DFT results

| Crystal | Symmetry | Theory | Width of the photon-energy range with hyperbolic dispersion [eV] | Mean ε2 over 800–2500 nm (interband only, no Drude term) |
|---|---|---|---|---|
| SrPdPtGa2 | P4/nmm, tetragonal | r²SCAN | 0.00 | 44 |
| YScPt4In2 | P-6m2, hexagonal | r²SCAN | 0.00 | 33 |
| LaRuC2 | Amm2, orthorhombic | r²SCAN | 0.43 | 12 |
| Hf3Ni2Zn | P4/mmm, tetragonal | r²SCAN | 0.00 | 38 |